Calculated properties

Formula	Symmetry	Case	Method	Remark	Effective mass of electrons [m₀]
GeSi3O8	C2/m	-0.75% biaxial strain in the (100) plane	LDA	-	0.53
rhombohedral WS₂	-	biaxial ε_∥ = -2.25%, (0001) plane	GFN1-xTB (tight binding)	-	0.67
MgGeO₃	R32, rhombohedral	biaxial ε_∥ = -1.6%, (112̄0) plane	GGA-PBE	-	0.30
Pb4HgS4Se	Cm	-	GGA-PBE	-	0.23
ordered Cd₀.₅Zn₀.₅Te	P3m1, trigonal	-	GLLB-SC	-	0.10
In2GaAlS6	R3	-	GGA-PBE	-	0.11
KBiZr2O6	Pmm2	-	GGA-PBE	doubtful	1.33
polar orthorhombic ZrO₂	-	biaxial ε_∥ = -0.5%, (001) plane	LDA	doubtful	1.23
YInN₂	P3m1, trigonal	-	GGA-PBEsol	-	0.12
Ge₃STe₂	P3̄m1, trigonal	-	WC	doubtful: the gap is so narrow that the bands may be inverted	0.03
BaSO₄	Cmcm, orthorhombic	-	LDA	-	0.49
CdTeO₄	F4̄3m, cubic	external pressure of 1.5 GPa	GGA-PBEsol	-	0.31
Al₇Ga₂P₃As₆	Cm, monoclinic	-1.5% strain applied along the [100] axis	GLLB-SC	-	0.35
alumotantite (AlTaO₄)	-	+2% strain applied along the [010] axis	GGA-PBEsol	-	0.87
W₃MoS₅Se₃	Pm, monoclinic	external pressure of 2 GPa	GFN1-xTB (tight binding)	doubtful	0.84
Hf₃Zr₃N₄O₆	Cm, monoclinic	-	r²SCAN	-	1.16